DD-PBE0 predicts that LaFCl2 (P63/mmc) has a theoretical minimum vertical band gap of 7.267 eV.